{"formula": "alpha-aluminum oxide", "case": "Ce dopant on an Al site (Ce_Al), net charge +1 e", "xc": "r2SCAN meta-GGA", "distance from Ce to O (the 3 nearest O) [Å]": 2.06, "stretching force constant between Ce and O (the 3 nearest O) [eV/Å²]": 15.3, "distance from Ce to O (the 4th to 6th nearest O) [Å]": 2.34, "stretching force constant between Ce and O (the 4th to 6th nearest O) [eV/Å²]": 3.6}